Computed values

The (010) face of SnO(SO4) in #15 was studied in r2SCAN (remark: perhaps lowered by a distortion), where its surface energy γ equals 0.79 J m-2.
The (0001) face of Hf8C5 in #166 was studied in r2SCAN, where its surface energy γ equals 2.45 J m-2.
Cu3AsTe4 in #121 was studied in RPBE, where its DFT-RPBE adsorption energy E_ads of O equals 1.47 eV.
BaSc2Te4 in Pnma was studied in r2SCAN, where its ρ equals 5.40 g/cm3, its energy above the convex hull of competing phases equals -23 meV/atom and its cohesive energy equals 4.40 eV atom⁻¹.